DFT results

Compound  Theory  Remark  Enthalpy of reaction at 298 K [kJ/mol]
gas-phase silylation reaction ZrCl4 + SiH2Cl2 → Zr(SiHCl2)Cl3 + HCl  PBE0-D3(BJ)//ωB97X-D3(BJ)  not checked against measurements  180.3